We ran SOGGA on Cd substituting for Ni in 2H-BaNiO3 in P63/mmc (1 in 6) (remark: doubtful: the moment doesn't fit the electron count, so bands are partly filled on this k-mesh) and found that its cell spin magnetic moment is 1.849 Bohr magnetons and its highest spin magnetic moment among all atomic sites is 0.156 Bohr magnetons.

When rhombohedral PdIr2Fe in R3m is calculated with MACE-MPA-0 (machine-learned potential), the elastic modulus C44 is 87.52 GPa, the Poisson's ratio νH in the Hill approximation is 0.306, the speed of sound (longitudinal, polycrystalline) is 5.052 km/s, the shear sound speed (polycrystalline) is 2.669 km/s and the Debye temperature (elastic) is 368.8 K.

When orthorhombic Pb5S4Te in Immm is calculated with GGA-PBEsol, the lowest zone-center optical phonon frequency (negative if imaginary) is -27.61 cm⁻¹.

We ran r²SCAN on the (111) surface of Sc6Sn2N in Fm-3m (10.3 Å film) and found that its WF is 3.82 eV.

We ran r2SCAN+D4 on the (001) surface of Ba2Si3O8 in P21/c (13.9 Å film) and found that its computed smallest direct gap is 2.076 eV.

We ran r²SCAN on a neutral In vacancy in Sc6In2N in Fm-3m (36-atom cell) and found that its average outward displacement of the defect's nearest neighbors is 0.021 Å and its largest host-atom relaxation distance is 0.025 Å.

When germanium on the indium site (Ge_In) in monoclinic InRbAs in C2/m (1-in-12 replacement) is calculated with PET-MAD-S 1.6 (machine-learned potential), the energy of substitution is 0.95 eV.

When a neutral tellurium vacancy defect (Vac_Te) (next to 2 Cd and 2 Zn) in orthorhombic Zn2CdTe3 in C222_1 (24-site supercell, all Δμ = 0 relative to the elemental phases) is calculated with optB88-vdW (remark: doubtful: it includes the strain energy of another functional's geometry), the formation enthalpy is 2.19 eV.